Simulation summary

Calculations on Li2P2Th [P-3m1] with r²SCAN+SOC yield a valence spin splitting of 0.00 meV, a valence spin splitting coefficient α of 0.00 eV Å, a conduction spin splitting of 0.00 meV and a conduction spin splitting coefficient α of 0.00 eV Å. Calculations on KSr2PuO5 [Immm] with r²SCAN yield a mean electron effective mass of 41.00 m_e. With r²SCAN, we obtain for Ir2La6PtRu [R3] an interband ε2 (0.5 eV) of 45, an interband ε2 (0.75 eV) of 33, an interband ε2 (1 eV) of 30, an interband ε2 (1.25 eV) of 24, an interband ε2 (1.5 eV) of 22 and an interband ε2 (2 eV) of 18. With r²SCAN+U shifted to the HSE06 gap, we obtain for CrLi2O14P4V [P1] a refractive index at long wavelengths of 1.66, an electronic permittivity of 2.76, a refractive index at 589 nm of 1.68, a birefringence at long wavelengths of 0.037, a birefringence at 589 nm of 0.042 and a Abbe number of 47. With HSE, we obtain for RuSbO4 [I41md] a calculated least direct gap of 1.92 eV. With r²SCAN, we obtain for Li2NpScSe4 [P2/m] a net magnetic moment of 0.5 μB/atom. Calculations on Cu4Ge2Y [Cmmm] with r²SCAN yield a plasma frequency of 6.00 eV, a rms Fermi velocity of 8.76 ×10⁵ m/s, a resistivity times mean free path of 12.4 ×10⁻¹⁶ Ω m², a lowest plasma frequency of 5.52 eV, a highest plasma frequency of 6.69 eV and a resistivity times mean free path along best axis of 10.6 ×10⁻¹⁶ Ω m². Calculations on ScSe4Y3 [Cmmm] with r²SCAN yield a volume of 23 Å³/atom. With r²SCAN, we obtain for TaV3Mo8 [Cmmm] an absorption of a small sphere in water (400 to 700 nm) of 9.9 μm²/μm³ and an absorption of a small sphere in water (700 to 1350 nm) of 3.6 μm²/μm³. With r²SCAN, we obtain for Ca3Ga2Ge2 [C2/m] a quadrupole coupling size (Ge) of 48.4 MHz and a highest NQR line (Ge) of 8.00 MHz. Calculations on Cr2LaO8Y [I-4m2] with r²SCAN+U yield an electron mass (in the ab plane) of 24 m_e and an electron mass (along c) of 2.0 m_e. With r²SCAN, we obtain for Sc4RuPd3 [P4/mmm] an absorption of a small sphere in water (400 to 700 nm) of 24 μm²/μm³ and an absorption of a small sphere in water (700 to 1350 nm) of 6.5 μm²/μm³.